{"compound": "Pd-Rh-Pt-Ag compound Pd3Rh4PtAg4", "space_group": "Cm, #8", "method": "MACE-MPA-0 (machine-learned potential)", "polycrystalline shear wave velocity [km/s]": 2.162, "θD from the mean sound velocity [K]": 288.0}